rev-vdW-DF2//r2SCAN+rVV10 predicts that the reaction Si-H* + AlMe2Cl → Si-AlMeCl* + CH4 (ligand exchange on a hydrogen-ended surface) on dimerized silicon (100)-(2×1) with one Si–H bond per dimer atom (1.18 nm² supercell) (remark: not checked against measurements) has a reaction barrier with respect to the adsorbed initial state of 1.08 eV, an energy of the activated complex with the isolated reactants taken as zero of 0.49 eV, an E(TS) − E(adsorbed products) of 1.34 eV and an effective barrier with desorption included (largest climb from any state to a later one along the reaction path) of 1.08 eV.
r2SCAN+rVV10 gives the reaction SiH2* → SiH* + H* (decomposition of an adsorbed fragment; the group's H moves to a surface Si atom that is bonded to its site) bridging neighbouring atoms of two dimers in one row (Si and Si) on otherwise clean Si(001)-2×1, with one Ge atom in the nearest like top site that isn't bonded to the site (2.36 nm² cell) (remark: this method missed its lab check on barriers; the reference surface relaxed to a lower form) a reaction barrier of 1.01 eV and an E$_a$,rev of 0.88 eV.
optB88-vdW//r2SCAN+rVV10 predicts that the reaction [C6H6N]* + Hf(MeCp)2Me2 → Me* + [C6H6N]Hf(MeCp)2Me (Hf(MeCp)2Me2 = dimethylbis(methylcyclopentadienyl)hafnium) at a full inhibitor layer of aniline (bound by aniline + OH* → C6H6N* + H2O; 4.2 per nm²) on non-crystalline HfO$_2$ with 6.7 surface OH groups per square nanometer (1.19 nm² supercell) (remark: not checked against measurements; a higher saddle may lie on the way; crowded by its periodic images; from a constrained structure, not a true saddle; one patch of a glass that a learned potential made) has a reaction barrier from the adsorbed state of 2.28 eV.
ωB97M-V//r2SCAN+rVV10 gives the reaction O-HfCl3* + H2O → O-HfCl2(OH)* + HCl (co-reactant's ligand exchange; following O-H* + HfCl4 → O-HfCl3* + HCl; the grafted Hf is bonded to one O and one OH of the surface) on α-cristobalite SiO$_2$(101) with 4.9 Q3 silanols (single Si-OH) per nm² (1.63 nm² surface cell) (remark: r2SCAN+rVV10 missed its lab check on barriers) an energy barrier measured from the adsorbed state of 1.04 eV, a ΔE‡ measured from the infinitely separated reactants of 0.02 eV, a reverse activation barrier measured from the adsorbed final state of 0.02 eV and an overall reaction barrier, maximum energy rise from any state to a subsequent state, including product desorption of 1.30 eV.